Calculated properties

With PBEsol, we obtain for SnGeBi4Te8 in C2/m (ε_biax = -2.25% in the (001) plane, all other strains zero) a theoretical band gap of 0.00 eV.

With rev-vdW-DF2, we obtain for manganese dichloride (MnCl2) in C2/m (remark: doubtful) an electron effective mass of 2.26 electron masses.

Calculations on ordered MoS1.5Se0.5 in Pmc21 with MACE-MPA-0+D3(BJ) (machine-learned potential) yield an energy relative to the Pmm2 order of 0.957 meV/atom.

Calculations on HfNbRe2 in C2/m with PBEsol yield a volume of 16.3 Å³ per atom.